DFT results

Within GGA-PBEsol, Rh2CdPb3 (Fmmm, orthorhombic) is found to have a compression modulus of 87 GPa.
Ta3B4 (Immm) was studied in r²SCAN (remark: without LO-TO splitting), where its top zone-centre optical mode equals 775 1/cm.
Within r²SCAN, TaIrRhZn (I-4m2) (+1.5% uniaxial strain along [001], other dimensions held) is found to have a lowest Γ-point phonon frequency excluding acoustic modes (imaginary reported as negative) of 125.7 1/cm.
Within rev-vdW-DF2, Ba2SrS3 (P-3m1, trigonal) is found to have a reciprocal of the direction-averaged inverse hole effective mass of 0.514 m₀, a Voigt–Reuss–Hill shear modulus of 29.19 GPa, a modulus of elasticity (Hill average) of 72.21 GPa, a C11 of 81.71 GPa and a C12 of 23.62 GPa.
Within GGA-PBEsol, CdSbO2I (P21/m, monoclinic) is found to have a cell volume per atom of 20.4 A^3/atom.
Within r²SCAN, MgCdTe2 (P-4m2) (at 1.5 GPa) is found to have a lattice parameter along the a axis of 4.559 Å, a lattice parameter c of 6.402 Å, a calculated density of 4.892 g/cm3, an average distance from each atom to its closest neighbor of 2.773 Å, a shortest bond length from Mg to its first coordination sphere of 2.760 Å and a d_max from Mg to its first coordination shell of 2.760 Å.
Within r²SCAN+SOC, SrCuTeF (P4/nmm) is found to have a cell volume per atom of 20.7 A^3/atom.
Within LDA, BaAg2Si2 (I4/mmm, tetragonal) (+2% biaxial strain in the (110) plane) is found to have a cell volume per atom of 20.8 A^3/atom.